DFT results

When interstitial H in MgAl4B2O10 in P21/c is calculated with DFT (r2SCAN), the E_bind (single H interstitial) is -3.71 eV, the ΔV on adding one H atom is 3.1 Å^3 and the M_tot(host cell + one H atom) − M_tot(host cell) is 1 μB. When an interstitial H atom (H_i) in B2AsP in I-42d is calculated with r²SCAN+rVV10, the E_bind (single H interstitial) is -2.35 eV, the ΔV on adding one H atom is 7.9 Å^3 and the M_tot(host cell + one H atom) − M_tot(host cell) is 1 μB. We ran DFT (r2SCAN) on an interstitial H atom (H_i) in ScTi2N3 in C2/m and found that its E_bind (single H interstitial) is -2.06 eV, its ΔV on adding one H atom is 4.4 Å^3 and its M_tot(host cell + one H atom) − M_tot(host cell) is 0.00 μB. We ran DFT (r2SCAN) on an interstitial H atom (H_i) in Eu4ZrN4 in R-3m and found that its E_bind (single H interstitial) is 0.64 eV, its ΔV on adding one H atom is -9.2 Å^3 and its M_tot(host cell + one H atom) − M_tot(host cell) is 0.00 μB. When an interstitial H atom (H_i) in Ni4GeAs3 in P63/mmc is calculated with r²SCAN+rVV10 (remark: in a cell of 16 atoms), the E_bind (single H interstitial) is -0.90 eV and the ΔV on adding one H atom is 3.2 Å^3. We ran DFT (r2SCAN) on an interstitial H atom (H_i) in Mo20FeSi42 in P2 and found that its E_bind (single H interstitial) is -1.53 eV, its ΔV on adding one H atom is 4.0 Å^3 and its M_tot(host cell + one H atom) − M_tot(host cell) is 0.32 μB. We ran DFT (r2SCAN) on interstitial H in WMo2GeSi5 in Cmmm (remark: in a cell of 36 atoms) and found that its E_bind (single H interstitial) is -1.34 eV and its ΔV on adding one H atom is 3.1 Å^3. We ran DFT (r2SCAN) on an interstitial H atom (H_i) in Ba6Pd3Au in P21/m and found that its E_bind (single H interstitial) is 0.52 eV, its ΔV on adding one H atom is 18.5 Å^3 and its M_tot(host cell + one H atom) − M_tot(host cell) is 0.00 μB. We ran DFT (r2SCAN) on an interstitial H atom (H_i) in IrCuBe4 in F-43m and found that its E_bind (single H interstitial) is -0.76 eV, its ΔV on adding one H atom is 3.2 Å^3 and its M_tot(host cell + one H atom) − M_tot(host cell) is 0.00 μB. When an interstitial H atom (H_i) in CoRhGa2 in P4/mmm is calculated with DFT (r2SCAN), the E_bind (single H interstitial) is -0.84 eV, the ΔV on adding one H atom is 3.9 Å^3 and the M_tot(host cell + one H atom) − M_tot(host cell) is 0.00 μB. When an interstitial H atom (H_i) in Lu4BiSb3 in Pm-3m is calculated with r²SCAN+rVV10, the E_bind (single H interstitial) is -0.96 eV, the ΔV on adding one H atom is -1.2 Å^3 and the M_tot(host cell + one H atom) − M_tot(host cell) is 0.00 μB. When interstitial H in Co2GaAl in Fm-3m is calculated with DFT (r2SCAN) (remark: in a cell of 16 atoms), the E_bind (single H interstitial) is -0.96 eV and the ΔV on adding one H atom is 3.7 Å^3. We ran DFT (r2SCAN) on an interstitial H atom (H_i) in Co10GeB3 in Fm-3m and found that its E_bind (single H interstitial) is -0.16 eV, its ΔV on adding one H atom is 1.6 Å^3, its M_tot(host cell + one H atom) − M_tot(host cell) is -1.04 μB and its total moment difference M_tot(host) − M_tot(host + one H atom) is 1.04 μB. We ran DFT (r2SCAN) on interstitial H in LuTa5C6 in C2/m and found that its E_bind (single H interstitial) is -1.69 eV, its ΔV on adding one H atom is 3.8 Å^3 and its M_tot(host cell + one H atom) − M_tot(host cell) is 0.00 μB. We ran DFT (r2SCAN) on an interstitial H atom (H_i) in MgSc7In8Te16 in C2/m and found that its E_bind (single H interstitial) is -1.21 eV, its ΔV on adding one H atom is -9.4 Å^3 and its M_tot(host cell + one H atom) − M_tot(host cell) is 0.00 μB. When an interstitial H atom (H_i) in Ta2VB4 in Immm is calculated with DFT (r2SCAN) (remark: in a cell of 28 atoms), the E_bind (single H interstitial) is -1.06 eV and the ΔV on adding one H atom is 2.3 Å^3. We ran DFT (r2SCAN) on an interstitial H atom (H_i) in Fe6GeSi in P-6m2 (remark: in a cell of 16 atoms) and found that its E_bind (single H interstitial) is -0.13 eV and its ΔV on adding one H atom is 1.5 Å^3. When interstitial H in NiPdSi2 in P21/m is calculated with DFT (r2SCAN) (remark: in a cell of 16 atoms), the E_bind (single H interstitial) is -0.97 eV and the ΔV on adding one H atom is 4.4 Å^3. We ran DFT (r2SCAN) on interstitial H in Zr4Cu4In3Ge in P-43m and found that its E_bind (single H interstitial) is -0.52 eV, its ΔV on adding one H atom is 1.6 Å^3 and its M_tot(host cell + one H atom) − M_tot(host cell) is 0.00 μB. We ran DFT (r2SCAN) on an interstitial H atom (H_i) in Mn3Co20B6 in Fm-3m (remark: in a cell of 29 atoms) and found that its E_bind (single H interstitial) is -0.19 eV and its ΔV on adding one H atom is 1.5 Å^3. We ran r²SCAN+U on an interstitial H atom (H_i) in Y2Be2MnSi2O10 in P21/c and found that its E_bind (single H interstitial) is -2.15 eV, its ΔV on adding one H atom is 4.2 Å^3 and its M_tot(host cell + one H atom) − M_tot(host cell) is 1 μB. When an interstitial H atom (H_i) in TaTe4 in P4/ncc is calculated with r²SCAN+rVV10, the E_bind (single H interstitial) is -0.97 eV, the ΔV on adding one H atom is 11.9 Å^3 and the M_tot(host cell + one H atom) − M_tot(host cell) is 0.00 μB. We ran DFT (r2SCAN) on an interstitial H atom (H_i) in Fe2Ni3Al in P4/mmm and found that its E_bind (single H interstitial) is -0.14 eV, its ΔV on adding one H atom is 1.8 Å^3, its M_tot(host cell + one H atom) − M_tot(host cell) is -0.39 μB and its total moment difference M_tot(host) − M_tot(host + one H atom) is 0.39 μB. When an interstitial H atom (H_i) in Sc3Ni2Zn in Fd-3m is calculated with DFT (r2SCAN), the E_bind (single H interstitial) is 1.06 eV, the ΔV on adding one H atom is -0.1 Å^3 and the M_tot(host cell + one H atom) − M_tot(host cell) is 0.00 μB. When an interstitial H atom (H_i) in LiPtAl2 in Fm-3m is calculated with DFT (r2SCAN), the E_bind (single H interstitial) is -0.93 eV, the ΔV on adding one H atom is 4.8 Å^3 and the M_tot(host cell + one H atom) − M_tot(host cell) is 0.00 μB. When an interstitial H atom (H_i) in GaAl2As3 in Cmc21 is calculated with r²SCAN+rVV10, the E_bind (single H interstitial) is -1.76 eV, the ΔV on adding one H atom is 12.4 Å^3 and the M_tot(host cell + one H atom) − M_tot(host cell) is 0.68 μB. When an interstitial H atom (H_i) in HfMoN in P4/nmm is calculated with DFT (r2SCAN), the E_bind (single H interstitial) is -0.02 eV, the ΔV on adding one H atom is 1.9 Å^3 and the M_tot(host cell + one H atom) − M_tot(host cell) is 0.00 μB. We ran DFT (r2SCAN) on an interstitial H atom (H_i) in TaSiAs in P4/nmm and found that its E_bind (single H interstitial) is -1.34 eV, its ΔV on adding one H atom is 6.8 Å^3 and its M_tot(host cell + one H atom) − M_tot(host cell) is 0.00 μB. We ran DFT (r2SCAN) on interstitial H in CoNiBeB in F-43m and found that its E_bind (single H interstitial) is -1.41 eV, its ΔV on adding one H atom is 3.9 Å^3 and its M_tot(host cell + one H atom) − M_tot(host cell) is 0.12 μB. When interstitial H in Ca5Pd2Ge in I4/mcm is calculated with DFT (r2SCAN), the E_bind (single H interstitial) is 1.02 eV, the ΔV on adding one H atom is -4.2 Å^3 and the M_tot(host cell + one H atom) − M_tot(host cell) is -1.85 μB. We ran DFT (r2SCAN) on an interstitial H atom (H_i) in Co3NiBe2Si2 in Pn-3m and found that its E_bind (single H interstitial) is -1.30 eV, its ΔV on adding one H atom is 3.1 Å^3 and its M_tot(host cell + one H atom) − M_tot(host cell) is 2.38 μB. When an interstitial H atom (H_i) in NbGe2 in P6222 is calculated with revTPSS (remark: in a cell of 9 atoms), the E_bind (single H interstitial) is -0.90 eV and the ΔV on adding one H atom is 3.5 Å^3.